Calculated properties

Calculations on monoclinic NaY₂AgSe₄ (P2/m) with PET-OMAD-S+D3(BJ) (machine-learned potential) yield a volume of 23 Å³/atom.
Calculations on monoclinic Mg₂Cd₃Se₃S₂ (Cm) with PET-OMat-S (machine-learned potential) yield a formation energy of -0.9 eV/atom.
Calculations on Cr2Co (Fd-3m) with PBEsol (remark: without LO-TO splitting) yield a highest zone-center phonon of 346 cm-1.
Calculations on orthorhombic HgSnAsSb (I2₁2₁2₁) with vdW-DF-cx (remark: doubtful: it includes the strain energy of another functional's geometry) yield a formation energy of 0.1 eV/atom.
With MACE-MPA-0 (machine-learned potential), we obtain for tetragonal Co₂AuSi₂ (P4/mbm) a formation energy of -0.3 eV/atom.
With LDA, we obtain for cubic NbAl (Fd-3m) (at the lattice parameters of WAl) a lowest optical phonon at the zone centre (negative if imaginary) of 220.0 cm⁻¹.
With r²SCAN, we obtain for KAgZn3O4 (Cm) (+2.4% biaxial strain in the (010) plane, other dimensions held) a lowest optical phonon at the zone centre (negative if imaginary) of -42.30 cm⁻¹.
With PBEsol, we obtain for FeIr3 (P4/mmm) (+1.5% biaxial strain in the (001) plane) a magnetic moment of 0.0 μB/atom.
Calculations on Y2SSe2 (C2/m) with r²SCAN (remark: without LO-TO splitting) yield a highest zone-center phonon of 266 cm-1.
Calculations on monoclinic Zn₂Si₂Sb₃As (C2) with r²SCAN yield a mean distance from As to its 4 nearest neighbours of 2.435 Å and a mean distance from Sb to its 4 nearest neighbours of 2.607 Å.
With SCAN+rVV10, we obtain for cubic TaRuAs (F-43m) a hole mass (harmonic mean over directions) of 0.593 m_e.
Calculations on rhombohedral Ca₂Zn₃S₄Te (R3m) with HSE06 yield a calculated band gap of 1.1 eV.